With PBEsol, we obtain for interstitial oxygen in fcc nickel (lowest-energy structure on the migration pathway) (remark: a rival form or path lies close; the same calculation in RPBE missed its lab check) a diagonal component of the isotropic elastic dipole tensor, P11 = P22 = P33 (positive for lattice expansion) of 16.5 eV.
Calculations on substitutional copper on the magnesium site in magnesium monoxide [#225] (most stable geometry for each charge state) with r2SCAN (remark: not checked against measurements) yield a diagonal component of the isotropic elastic dipole tensor, P11 = P22 = P33 (charge state -1, EF at VBM, positive for lattice expansion) of 4.6 eV.
Calculations on interstitial tantalum in diamond-cubic germanium [#227] (lowest-energy structure on the migration pathway) with HSE06 (remark: the same calculation in r2SCAN missed its lab check) yield a diagonal component of the isotropic elastic dipole tensor, P11 = P22 = P33 (charge state +2, EF at VBM, positive for lattice expansion) of 7.8 eV.
Calculations on a ruthenium vacancy in B2 ruthenium monoaluminide [#221] with PBEsol (remark: not checked against measurements) yield a diagonal component of the isotropic elastic dipole tensor, P11 = P22 = P33 (positive for lattice expansion) of -2.6 eV.
Calculations on substitutional niobium on the nickel site in B2 nickel monoaluminide with RPBE (remark: not checked against measurements) yield a diagonal component of the isotropic elastic dipole tensor, P11 = P22 = P33 (positive for lattice expansion) of 11.4 eV.
With HSE06, we obtain for interstitial fluorine in c-elemental silicon (most stable geometry for each charge state) a diagonal component of the isotropic elastic dipole tensor, P11 = P22 = P33 (charge state -1, EF at VBM, positive for lattice expansion) of 3.3 eV.
With PBEsol, we obtain for substitutional silver in fcc copper (remark: this method missed its lab check) a diagonal component of the isotropic elastic dipole tensor, P11 = P22 = P33 (positive for lattice expansion) of 6.1 eV.
Calculations on substitutional boron on the nitrogen site in rock salt zirconium(III) nitride [#225] with RPBE (remark: not checked against measurements) yield a diagonal component of the isotropic elastic dipole tensor, P11 = P22 = P33 (positive for lattice expansion) of 7.2 eV.
Calculations on substitutional technetium in cubic diamond (carbon) (most stable geometry for each charge state) with DD-r2SCAN yield a diagonal component of the isotropic elastic dipole tensor, P11 = P22 = P33 (charge state +1, EF at VBM, positive for lattice expansion) of 39.0 eV.
Calculations on substitutional cobalt in fcc iridium with r2SCAN (remark: the same calculation in PBEsol missed its lab check) yield a diagonal component of the isotropic elastic dipole tensor, P11 = P22 = P33 (positive for lattice expansion) of -5.5 eV.
With r2SCAN, we obtain for an arsenic vacancy in zinc blende aluminium arsenide (most stable geometry for each charge state) (remark: not checked against measurements) a diagonal component of the isotropic elastic dipole tensor, P11 = P22 = P33 (charge state +1, EF at VBM, positive for lattice expansion) of -5.2 eV.
Calculations on substitutional iridium on the silicon site in zinc blende SiGe (ordered alloy, lowest-energy configuration for each charge state) with DD-r2SCAN (remark: not checked against measurements) yield a diagonal component of the isotropic elastic dipole tensor, P11 = P22 = P33 (charge state +1, EF at VBM, positive for lattice expansion) of 0.0 eV.
With PBEsol, we obtain for substitutional germanium in platinum [#225] (remark: this method missed its lab check) a diagonal component of the isotropic elastic dipole tensor, P11 = P22 = P33 (positive for lattice expansion) of -0.7 eV.
With DD-r2SCAN, we obtain for substitutional oxygen on the phosphorus site in zinc blende indium monophosphide [#216] (most stable geometry for each charge state) a triply degenerate eigenvalue of the elastic dipole tensor (q = 0, > 0 for dilatation of the crystal) of -8.5 eV.
Calculations on substitutional oxygen on the nitrogen site in c-boron nitride (most stable geometry for each charge state) with HSE06 (remark: not checked against measurements) yield a diagonal component of the isotropic elastic dipole tensor, P11 = P22 = P33 (charge state +1, EF at VBM, positive for lattice expansion) of 1.1 eV.
Calculations on substitutional aluminum on the silicon site in fluorite-type cobalt disilicide with r2SCAN (remark: not checked against measurements) yield a diagonal component of the isotropic elastic dipole tensor, P11 = P22 = P33 (positive for lattice expansion) of 3.9 eV.
With r2SCAN, we obtain for substitutional iridium on the titanium site in δ-titanium(III) nitride (remark: not checked against measurements) a diagonal component of the isotropic elastic dipole tensor, P11 = P22 = P33 (positive for lattice expansion) of 3.9 eV.
Calculations on substitutional niobium in 3C-metallic silver with RPBE (remark: the same calculation in PBEsol missed its lab check) yield a diagonal component of the isotropic elastic dipole tensor, P11 = P22 = P33 (positive for lattice expansion) of 0.2 eV.
With PBEsol, we obtain for substitutional silicon in molybdenum [#229] (remark: this method missed its lab check) a diagonal component of the isotropic elastic dipole tensor, P11 = P22 = P33 (positive for lattice expansion) of -5.8 eV.
Calculations on substitutional nitrogen on the arsenic site in ZB gallium monoarsenide (most stable geometry for each charge state) with HSE06 yield a triply degenerate eigenvalue of the elastic dipole tensor (q = 0, > 0 for dilatation of the crystal) of -13.7 eV.
With RPBE, we obtain for a vacancy of Au in Au [Fm-3m] (remark: the same calculation in PBEsol missed its lab check) a diagonal component of the isotropic elastic dipole tensor, P11 = P22 = P33 (positive for lattice expansion) of -5.0 eV.
With RPBE, we obtain for substitutional iridium on the nickel site in CaF2-type nickel disilicide (remark: not checked against measurements) a diagonal component of the isotropic elastic dipole tensor, P11 = P22 = P33 (positive for lattice expansion) of 4.6 eV.
Calculations on substitutional nitrogen on the carbon site in 3C-carborundum [#216] (most stable geometry for each charge state) with HSE06 (remark: not checked against measurements) yield a diagonal component of the isotropic elastic dipole tensor, P11 = P22 = P33 (charge state +1, EF at VBM, positive for lattice expansion) of -4.1 eV.
Calculations on substitutional zinc in body-centered cubic elemental tantalum with RPBE (remark: the same calculation in PBEsol missed its lab check) yield a diagonal component of the isotropic elastic dipole tensor, P11 = P22 = P33 (positive for lattice expansion) of -3.3 eV.